Simulation summary

Within HSE06 hybrid DFT, the (11-20) surface of HfTi3C2N2 (R3m) (4.6 Å film) (remark: doubtful: it includes the strain energy of another functional's geometry) is found to have a surface energy per unit area of 3.5 J/m^2.
A carbon-for-nitrogen substitution (C_N) in hexagonal Ti4SnSiN2 (P-6m2, hexagonal) (substitution level 1/8) was studied in HSE06 hybrid DFT, where its density of states N(E) averaged over approximately E_F ± 0.4 eV equals 0.418 states/eV per atom.
Within DFT (PBEsol), tetragonal BePbSb2 (I-42d, tetragonal) is found to have a density of states N(E) averaged over approximately E_F ± 0.4 eV of 0.192 states/eV per atom.
HfVAu4 (P4/mmm) was studied in PET-OMat-S (machine-learned potential), where its elastic constant C44 equals 65.85 GPa and its ν_VRH equals 0.346.